When Bi1 Cs1 H1 In1 [P3m1] is calculated with LAK (remark: doubtful: the gap is so narrow that the bands may be inverted), the hole effective mass (harmonic mean over directions) is 0.064 m_0.
We ran DFT-PBEsol on Mg2 O3 S2 Zn3 [P1] and found that its hole effective mass (harmonic mean over directions) is 0.634 m_0, its VRH shear modulus G is 32.51 GPa, its polycrystalline Young's modulus (Hill) is 88.10 GPa, its max. Γ phonon freq. (computed cell) is 529.9 cm⁻¹, its formation energy referenced to the C2 phases of Mg₂Zn₃O₅ and Mg₂Zn₃S₅ is 49.61 meV atom⁻¹ and its Poisson's ratio νH in the Hill approximation is 0.355.
When Mg2CdZn3S6 [P31m] is calculated with DFT (LDA), the hole effective mass (harmonic mean over directions) is 0.490 m_0.
We ran rVV10 on Bi2 O1 S2 [C2/m] (remark: doubtful) and found that its hole effective mass (harmonic mean over directions) is 1.799 m_0.
We ran r²SCAN+SOC on RaSr2S3 [P-3m1] and found that its hole effective mass (harmonic mean over directions) is 0.582 m_0.
When Ag2 Ge1 Se4 Zn1 [C2] is calculated with DFT-r2SCAN, the hole effective mass (harmonic mean over directions) is 0.227 m_0.
When Ga2 Mg1 Se2 Te2 [C2] is calculated with MS2, the hole effective mass (harmonic mean over directions) is 0.350 m_0.
We ran DFT-r2SCAN on Au1 Br4 Cu1 I2 Rb2 [Fmmm] and found that its hole effective mass (harmonic mean over directions) is 0.268 m_0.
When Ba1 Hf1 Se4 Sr1 [Pm] is calculated with BEEF-vdW (remark: doubtful), the hole effective mass (harmonic mean over directions) is 1.382 m_0.
When Br1 Cs1 F1 I1 [I4/mmm] is calculated with mTASK (remark: doubtful), the hole effective mass (harmonic mean over directions) is 2.081 m_0.
We ran SG4 on N3 Sr3 Ta1 [Cmcm] (remark: doubtful) and found that its hole effective mass (harmonic mean over directions) is 1.289 m_0.
We ran DFT-r2SCAN on Cl4 Fr3 K1 [Cmmm] (remark: doubtful) and found that its hole effective mass (harmonic mean over directions) is 1.427 m_0.
When Br10 Rb3 S2 Ta2 Tl1 [Pmm2] is calculated with DFT-PBEsol (remark: doubtful), the hole effective mass (harmonic mean over directions) is 1.176 m_0.
When Ac1 Bi2 K1 Li2 [P-3m1] is calculated with DFT-r2SCAN, the hole effective mass (harmonic mean over directions) is 0.230 m_0.
When Ge1 O6 Pb1 Te1 [P312] is calculated with DFT-PBEsol, the hole effective mass (harmonic mean over directions) is 0.652 m_0, the VRH shear modulus G is 50.58 GPa, the polycrystalline Young's modulus (Hill) is 131.6 GPa, the elastic modulus C11 is 240.7 GPa and the elastic modulus C12 is 110.3 GPa.
We ran HLE17 on Ag2SiS3 [Cmc21] and found that its hole effective mass (harmonic mean over directions) is 1.121 m_0.
We ran DFT-PBEsol on C3 Ge1 Si2 [Cm] and found that its hole effective mass (harmonic mean over directions) is 0.619 m_0 and its formation energy referenced to the P63mc phases of SiC and GeC is 6.463 meV atom⁻¹.
We ran DFT-r2SCAN on Al3 As1 Ga2 Sb4 [Cm] and found that its hole effective mass (harmonic mean over directions) is 0.155 m_0.
When Hg1 Mg3 Se4 [P-43m] is calculated with DFT-PBEsol, the hole effective mass (harmonic mean over directions) is 0.351 m_0, the VRH shear modulus G is 14.67 GPa, the polycrystalline Young's modulus (Hill) is 39.97 GPa, the elastic modulus C11 is 59.47 GPa, the elastic modulus C12 is 42.98 GPa and the elastic modulus C44 is 21.56 GPa.
When Al5 As2 P1 Sb2 [Cm] is calculated with DFT-PBEsol, the hole effective mass (harmonic mean over directions) is 0.320 m_0, the VRH shear modulus G is 35.48 GPa, the polycrystalline Young's modulus (Hill) is 90.22 GPa, the max. Γ phonon freq. (computed cell) is 409.6 cm⁻¹, the formation energy referenced to the Imm2 phases of Al₅PAs₄ and Al₅PSb₄ is 17.35 meV atom⁻¹ and the Poisson's ratio νH in the Hill approximation is 0.271.
We ran mBJ on N1 Nb1 O1 [C2/m] and found that its hole effective mass (harmonic mean over directions) is 1.368 m_0.
When B2 N1 P1 [P-4m2] is calculated with DFT-PBEsol, the hole effective mass (harmonic mean over directions) is 0.299 m_0, the VRH shear modulus G is 210.8 GPa, the polycrystalline Young's modulus (Hill) is 487.9 GPa, the elastic modulus C11 is 522.2 GPa and the elastic modulus C12 is 55.23 GPa.
When Cs2BaCd2Te4 [C2/m] is calculated with PBEsol+D3(BJ) (remark: doubtful), the hole effective mass (harmonic mean over directions) is 0.736 m_0.
We ran TASK on Cu2CdHfS4 [Fmm2] and found that its hole effective mass (harmonic mean over directions) is 1.397 m_0.